DFT results

Crystal & System & Method & Remark & Onset of the O K-edge absorption (where the cross-section reaches 0.25 Mb) [eV] & Centroid of the O K-edge absorption (over 528 to 548 eV) [eV] & Peak energy of the O K-edge absorption (1st of 2 peaks) [eV] & Peak energy of the O K-edge absorption (2nd of 2 peaks) [eV] \\
\hline
a-InGaZnO₄ & O atom (neighbours Ga at 1.80 Å (which has 4 O), Zn at 1.92 Å (4 O), Zn at 1.98 Å (5 O)), non-defective cell, melt-quench realization 8, spectrum broadened by 1 eV, photon energies calibrated using the experimental ZnO peak & LAK with a full core hole on r²SCAN geometries & such values missed their lab check; a learned potential made the glass & 531.86 & 538.80 & 534.2 & 542.0 \\